Calculated properties

| Formula | Space group | Case | Theory | Relative energy E_rel (reference: P63 ordering) [meV/atom] |
|---|---|---|---|---|
| ordered Sn0.5Si0.5O2 | No. 149 | P312-ordered, unlike-pair fraction 12% | GGA-PBEsol | 8.078 |